Computed values

According to DFT-LDA, C20H16Br4FeS8Se8 [#2] (-0.8% equibiaxial strain in (010)) has a net magnetic moment μ of 0.08 μ_B/atom.

At the r2SCAN meta-GGA level, TiPtGe [#11] (constrained to the VPtGe lattice) shows a density of states N(E) averaged over approximately EF ± 0.2 eV of 0.569 states/eV per atom, an isotropic shear modulus μ (Hill approximation) of 75.18 GPa, a Young's modulus E in the Hill approximation of 203.0 GPa, a polycrystalline Poisson's ratio ν (Hill average) of 0.350, a longitudinal wave speed cL in a polycrystal of 5.199 km s⁻¹ and an aggregate shear-wave velocity VS of 2.496 km s⁻¹.